DFT results

We ran r2SCAN+rVV10 on the band of the symmetric C-H stretch of CH2 bonded to C and Mo (one mode per cell) at the reacting site after the step O-MoCl4* + BEt3 → O-MoEtCl3* + BEt2Cl (earlier: MoCl5 binds at O-H and loses Cl as HCl) on α-cristobalite SiO2(101) with a single-silanol density of 4.9 nm⁻² (in-plane cell area of 1.6 nm²) (remark: the product may have lower forms) and found that its mean bond length ⟨r⟩ of the stretching bonds is 1.088 Å and its Cartesian interatomic force constant along the bond is 31.4 eV/Å². We ran rev-vdW-DF2 on the band of the O-H stretch of weakly hydrogen-bonded OH bonded to Si (3 modes per cell) at the reacting site after the step O-H* + HfCl4 → O-HfCl3* + HCl on OH-terminated 4H-SiC(0001) (one OH per surface Si atom) (in-plane cell area of 1.0 nm²) (remark: an idealized termination; the product may have lower forms) and found that its intensity-weighted band center in the harmonic approximation is 3549 cm⁻¹. When the etch step (*C)3CH + HF(g) → (*C)3CF + H2(g) (HF replacing H) on diamond(111) bearing one H atom on each of its top C atoms (simulation cell of 0.88 nm²) is calculated with transition-state theory on HSE06-D3(BJ)//r2SCAN+rVV10 (remark: r2SCAN+rVV10 missed its lab check on barriers), the log10 of the forward rate per vacant site (s⁻¹) from the gas at a reactant partial pressure of 1 Torr and 25 °C is -56.1, the log10 of the forward rate per vacant site (s⁻¹) from the gas at a reactant partial pressure of 1 Torr and 250 °C is -30.3, the log10 of the forward rate per vacant site (s⁻¹) from the gas at a reactant partial pressure of 1 Torr and 600 °C is -16.3 and the base-10 logarithm of the first-order rate constant in s⁻¹ for reaction of the adsorbed reactant at 25 °C is -49.5. We ran LAK on r2SCAN geometries on an O atom (bonded to 2 Ga and 1 Zn; 3.61 Å from the defect) (the lower in coupling of 2 such) at an O vacancy (charge +2; the missing O was bonded to 4 Zn; nearest metals Zn at 2.2 Å, Zn at 2.6 Å, Zn at 2.8 Å, Ga at 3.1 Å and Zn at 3.3 Å) in amorphous ternary oxide containing gallium and zinc in a mole ratio of 1 to 2 (remark: such values missed their lab check; a learned potential made the glass; includes a lasting rearrangement of the glass; the sign means little, as η is near 1) and found that its electric quadrupole coupling constant C_Q of the O-17 nucleus is -3.74 MHz. We ran HSE06 on r2SCAN geometries on a Ga atom (bonded to 4 O; 2.79 Å from the defect) at interstitial H (charge +1; as a hydroxyl; nearest metals Zn at 2.4 Å, Ga at 2.4 Å, Ga at 2.6 Å, Zn at 2.6 Å and Ga at 2.8 Å) in amorphous ternary oxide containing gallium and zinc in a mole ratio of 2 to 1 (remark: such values missed their lab check; a learned potential made the glass; includes a lasting rearrangement of the glass) and found that its ⁷¹Ga QCC (C_Q) is 18.3 MHz. When the gas-phase protolysis SiBr3OCH3 + CH3OH → SiBr2(OCH3)2 + HBr is calculated with ωB97X-D3(BJ), the ΔrS(298 K, 1 bar) is -25.4 J/(mol K) and the zero-point energy correction to the reaction enthalpy is -8.8 kJ/mol. When Si3H8* → SiH3SiH2SiH2* + H* on the Si-terminated NbSi2(10-12) surface with 7.8 CH3O/nm² preadsorbed (in-plane cell area 1.53 nm²) is calculated with harmonic transition-state theory on optB88-vdW//rev-vdW-DF2 (remark: the same calculation in rev-vdW-DF2 missed its lab check on clean surfaces' barriers; the surface itself rearranges; an adsorbed state may be short-lived; it may split as it lands; the barrier may be too high, as the path starts above the reactants' lowest state; the layer rearranges into a higher form than its reference, and a lower one may exist), the 200 °C forward rate constant, log10(k/s⁻¹) is -9.2, the 300 °C forward rate constant, log10(k/s⁻¹) is -5.7 and the 400 °C forward rate constant, log10(k/s⁻¹) is -3.3. When C at the coincidence interface of Cu(111) with β-Si3N4(0001) (one solute atom per 0.50 nm², matched at 9:1 surface cells, rotated by 0°, Si3N4 strained by -0.3% and -0.3%) is calculated with RPBE (remark: the same calculation in r2SCAN missed its lab check; an idealized interface, with no sites tried inside the Si3N4; the fracture surfaces are metastable; the conductor would break within itself first; holds only for this coverage, as the guest rebuilds the face; includes a transfer of charge that parted faces wouldn't have), the ΔW_sep per solute atom (Rice-Wang), solute on the Si3N4 fracture surface, negative for embrittlement is -1.17 eV. When hafnium(IV) sulfide (HfS2) (space group No. 164) (1T polytype, uniaxial tension along [10-10], all other stress components relaxed) is calculated with r2SCAN+rVV10 (remark: past the first instability in r2SCAN+rVV10), the minimum acoustic wave modulus ρv_min² (15% strain in tension) is 6.2 GPa, the minimum acoustic wave modulus ρv_min² (17.5% strain in tension) is 5.8 GPa and the minimum acoustic wave modulus ρv_min² (20% strain in tension) is 4.6 GPa. When a surface O atom (bonded to H and Hf, and to B of the adsorbate; donating an H bond to O; 1.2 Å below the adsorbate-free surface's top heavy atom) beside intact adsorbed BMe3 on non-crystalline HfO2 carrying 6.7 OH per nm² of surface (areal coverage of 0.84 per square nanometer) is calculated with r2SCAN+rVV10 (remark: one small patch, and a learned potential made the glass), the O-H bond distance is 0.98 Å, the O-Hf bond distance is 2.08 Å, the O(surface)-B(adsorbate) bond distance is 1.65 Å and the H-bond distance between its own H and the accepting O atom is 1.90 Å. We ran PBEsol ΔSCF on r2SCAN geometries on the complex formed by aluminum replacing lanthanum and the oxygen vacancy (AlLa–VO) in hexagonal lanthanum sesquioxide (charge 0, on the O site with 4 La at 2.37 to 2.45 Å, atom: Al with 3 O at 1.84 to 1.86 Å, part of the defect) (remark: such values missed their lab check, which had only other elements) and found that its Al 2p core-level shift with respect to Al_La in the 0 charge state is -0.72 eV. When Al(C2H5)2Cl adspecies on the Al termination of CuAl2(001) (theta phase) is calculated with detailed balance with unit sticking on r2SCAN+rVV10//rev-vdW-DF2 (remark: the same calculation in rev-vdW-DF2 missed its lab check on binding energies), the log10 of the thermal desorption rate constant k_des in s⁻¹ at 200 °C is 0.8. We ran LAK on r2SCAN geometries on an In atom (bonded to 6 O at 2.13 to 2.34 Å) in a-InGaZnO (In:Ga:Zn = 1:1:4) (pristine, quenched model 5) (remark: such values missed their lab check, which had only other elements; a learned potential made the glass) and found that its ¹¹⁵In nuclear quadrupole coupling constant (C_Q) is -106 MHz. We ran r2SCAN+rVV10 on the band of the antisymmetric Si-C stretch of CH3 bonded to Si (mixed with the rock of CH3 bonded to Si; the lower in wavenumber of 2 such; one mode per cell) at the reacting site after the step N-H* + SiMe3(NMe2) → N-SiMe2(NMe2)* + CH4 on (0001) face of beta-Si3N4 carrying 6.0 NH2 sites and 6.0 NH sites per nm² (in-plane cell area of 1.5 nm²) (remark: the product may have lower forms) and found that its mean bond length ⟨r⟩ of the stretching bonds is 1.872 Å, its Cartesian interatomic force constant along the bond is 14.3 eV/Å² and its relative contribution of the named vibration to the band is 49 %. When a Ga atom (bonded to 4 O at 1.82 to 1.87 Å) in amorphous Ga2O3 (defect-free, quenched sample 7) is calculated with r2SCAN with semicore states (remark: such values missed their lab check; a learned potential made the glass), the ⁷¹Ga QCC (C_Q) is -15.7 MHz. We ran hybrid DFT (HSE06) on interstitial C in rhombohedral Bi2Te3 (space group R-3m) (remark: a lower state may be missing; spin-orbit coupling matters here, and is left out; a charge may not be stable; this method missed its lab check) and found that its trap level Et − Ev (3+/4+) is 0.24 eV and its trap level Et − Ev (2+/3+) is 0.26 eV. When the etch step (*Ge)(*Si)GeCl2 + HCl(g) → (*Ge)GeCl3 + *SiH (HCl breaking the Ge-Si back bond; once the site has reacted with 1 HCl) on Cl-terminated Si0.5Ge0.5(100)-(2×1) with one Cl per dimer atom (at the Ge initially bonded to Cl at 2.17 and 2.18 Å, Si at 2.41 Å and Ge at 2.45 Å, breaking its 2.41 Å bond, 1.22 nm² cell) is calculated with r2SCAN+rVV10 (remark: includes the strain of a crowded layer; one random arrangement of the alloy), the final-state length of the newly formed Ge–Cl bond is 2.15 Å and the final-state length of the newly formed Si–H bond is 1.48 Å. We ran rev-vdW-DF2 on a single Zn adatom on monolayer MoTe2 (remark: the same calculation in r2SCAN+rVV10 missed its lab check on barriers) and found that its activation energy for adatom hopping along the easiest direction is 0.019 eV. We ran r2SCAN+rVV10//rev-vdW-DF2 on the reaction Ti(N(CH3)2)3(Cp)* → Ti(cyclo[CCHCHCHCH])(N(CH3)2)3* + H* on Si-terminated C54-TiSi2(111) precovered with 17.6 Ti per nm² (in-plane cell area 1.82 nm²) (remark: the same calculation in rev-vdW-DF2 missed its lab check on clean surfaces' barriers; the program warned about an electronic state; an adsorbed state may be short-lived) and found that its activation barrier relative to the adsorbed reactant is 0.10 eV. We ran DD-r2SCAN on molybdenum replacing aluminum (MoAl) in wurtzite aluminium nitride (space group No. 186) (spin state with total moment 2 μB for defect charge +1 and 1 μB for defect charge 0) (remark: the spin is unsure) and found that its mass-weighted structural difference ΔQ = (Σ mi ΔR_i²)^½ between charge states +1 and 0 is 1.71 amu^½ Å and its peak atomic displacement for the +1/0 charge-state pair is 0.15 Å. We ran RPBE on Al diffusion along the Σ19 (116)[1-10] symmetric tilt grain boundary in bcc Mo (remark: the same calculation in r2SCAN missed its lab check) and found that its Q ∥ [1-10] (incl. any defect formation) is 1.39 eV. When SiH3CH3* dissociation to CH3* and SiH3* on the Si-terminated NiSi2(111) surface at a precoverage of 15.6 Ni nm⁻² (in-plane cell area 1.15 nm²) is calculated with rev-vdW-DF2 (remark: this method missed its lab check on clean surfaces' barriers), the activation barrier relative to the adsorbed reactant is 0.78 eV, the reverse barrier height, Eb,rev, from products at infinite separation on the surface is 0.53 eV and the transition-state energy referenced to the vapor-phase reactant is -0.83 eV. When one impact of a neutral 25 eV Kr atom on bare Ru(0001) (incident along the normal, on a line that passes 0.77 Å from Ru at the top and 1.30 Å from Ru 2.0 Å below the top, slab at 0 K, depths below the host's highest atom, negative above it) is calculated with r2SCAN molecular dynamics (remark: one trajectory, not a mean), the projectile–nearest-atom separation at 53.8 fs is 2.15 Å, the projectile–nearest-atom separation at 78 fs is 2.33 Å, the projectile–nearest-atom separation at 97.4 fs is 2.76 Å, the projectile–nearest-atom separation at 117.1 fs is 3.19 Å, the projectile–nearest-atom separation at 155.4 fs is 4.07 Å and the projectile–nearest-atom separation at 174.5 fs is 4.60 Å. When an As vacancy near the interface of pseudomorphic Al0.25Ga0.75As on GaAs(001) (7.8 Å into the Al0.25Ga0.75As from interface 2, at a site bonded to 1 Al + 3 Ga, Fermi level at the VBM of GaAs, against grey As) is calculated with HISS (remark: one site in one model; not converged with the cell's size; not checked against measurements), the ΔHf (q = -2) is 6.71 eV and the ΔHf (q = -3) is 8.01 eV. We ran transition-state theory with Eckart tunneling on ωB97M-V//ωB97X-D3(BJ) on the metathesis reaction Co(CH2CHCH2)(CO)3 + TiCl4 → CoCl(CO)3 + Ti(CH2CHCH2)Cl3 in the gas phase (remark: not checked against measurements; needs a change of spin, so may be far slower; another path, which needs no crossing of spins, may set the rate) and found that its log_10 Pr (reaction probability per collision, triplet path, HPL, 100 °C) is -15.3, its log_10 Pr (reaction probability per collision, triplet path, HPL, 200 °C) is -12.8, its log_10 Pr (reaction probability per collision, triplet path, HPL, 300 °C) is -11.2 and its log_10 Pr (reaction probability per collision, triplet path, HPL, 400 °C) is -10.1. We ran PBEsol ΔSCF on r2SCAN geometries on an added F atom (bonded to 5 Ti at 2.27 to 2.34 Å; in the electrode's outer plane) at F on N's site (in the electrode's outer plane) in a stack of TiN(001)/m-HfO2(010)/TiN(001) stack (remark: atoms' shifts narrowly missed their lab check; one small model of the interface; the stack has a lower, rebuilt form; the oxide's binding energies are probably too high) and found that its F 1s XPS peak position in binding energy (EF = 0, calibrated to one measured peak) is 685.96 eV. We ran RPBE//rev-vdW-DF2 on atomic H on Al–Rh-terminated RhAl(110) in the presence of 3.0 adsorbed N(CH3)2 per nm² (in-plane cell area 1.01 nm²) (remark: the same calculation in rev-vdW-DF2 missed its lab check on clean surfaces) and found that its reaction energy of formation from gaseous H2 is -0.35 eV and its change in E_ads with respect to the pristine surface (positive = less strongly bound) is 0.01 eV. We ran DD-PBE0 on HSE06 geometries on nickel replacing boron (NiB) in boron nitride (BN) (space group No. 216) (charge -1, spin 1, about Cs symmetry, nucleus: B with 4 N at 1.51 to 1.59 Å, 2.58 Å from the atom with the most spin, mean of 2 alike) and found that its ¹¹B Fermi contact term A_iso is -1.30 MHz, its ¹¹B anisotropic hyperfine constant b (A∥ = a + 2b) is 1.18 MHz, its ¹¹B quadrupolar coupling constant CQ is -0.58 MHz and its spin density integrated over the atom's Voronoi cell is 0.004 electrons. When the complex of O with a Si dangling bond (three Si neighbors) in the vicinity of the Si(001)/HfO2 interface (0.7 Å deep in Si, interface 2, bottom Si(001)/HfO2 interface) is calculated with hybrid DFT (HSE06) (remark: one site in one model; the site was built around H, so may be tight; a lower structure may be missing; the passivant also bonds to other atoms; not checked against measurements), the binding energy of O relative to a free O atom (positive if bound), charge state -1 before and after binding is 7.36 eV, the E_bind (isolated O atom reference, EF = E_VBM(Si), > 0 if bound) is 7.31 eV, the E_bind (isolated O atom reference, EF = EV + Eg/2 of Si, > 0 if bound) is 7.36 eV and the binding energy Eb with respect to a free O atom (EF at the Si CBM, Eb > 0 if bound) is 7.36 eV. When Cl substituting for Si at the coincidence interface of C54 TiSi2(001) with N-terminated TiN(111) (1 solute atom/1.38 nm², supercell matching 7:19 surface cells, rotation θ = 4.2°, ε(TiN) = -3.1%, -3.6%, with a < b < c) is calculated with RPBE (remark: the same calculation in r2SCAN missed its lab check; an idealized interface, with no sites tried inside the TiN; may depend strongly on the coverage; the host has moments that may be an artifact; the conductor would break within itself first; the fracture surfaces are metastable), the ΔW_sep per solute atom (Rice-Wang), solute on the TiSi2 fracture surface, negative for embrittlement is -2.45 eV. When an O atom (bonded to 2 In and 1 Ga; 2.70 Å from the defect) at an O vacancy with one H 2.5 Å away (charge -1; as H on metal; the missing O was bonded to 4 In; the metals nearest to the vacant site are In at 1.9 Å, In at 2.0 Å, In at 2.0 Å, In at 2.4 Å and In at 3.7 Å) in a-InGaZnO (In:Ga:Zn = 4:1:1) is calculated with HSE06 on r2SCAN geometries (remark: such values missed their lab check; a learned potential made the glass; the structure isn't a minimum in HSE06; it may ionize in a larger cell; metals trap two of the electrons, and in HSE06 such forms are almost never as stable as charge +1; includes a lasting rearrangement of the glass), the electric quadrupole coupling constant C_Q of the O-17 nucleus is 6.37 MHz. We ran RPBE-D3//r2SCAN+rVV10 on CO adsorbed on the clean NiO(100) surface (adsorbed without dissociation, 0.73/nm²) (remark: not checked against measurements; no Hubbard U) and found that its adsorption energy (negative if bound) is -0.85 eV.